Computed values

Task: estimate the ωB97M-V/SMD//B3LYP-D4 result for the Sn(OH)3-OSn(OH)3 cluster model of SnO2 at the third transition state of tin–oxygen bond scission by HF2⁻ in water (no further explicit waters, etchant at 1 mol/L, a path on which the metal first binds the new group; at this point: H transfer).
Answer: WBI of the Sn–O bond to the leaving group 0.58, IAO atomic charge at the Sn centre 2.06 e and IAO charge q(O) of the leaving atom -0.94 e

Task: estimate the ωB97M-V/SMD//B3LYP-D4 result for the third transition state in the aqueous cleavage of the Sn-O bond of Sn(CH3)(OH)2-OSn(OH)2CH3 (a cluster model of a tin-oxo resist) by oxalic acid (3 further explicit waters, etchant at 1 mol/L, a path on which the metal first binds the new group; at this point: Sn-O breaks).
Answer: WBI of the Sn–O bond to the leaving group 0.10, IAO atomic charge at the Sn centre 1.86 e and IAO charge q(O) of the leaving atom -0.89 e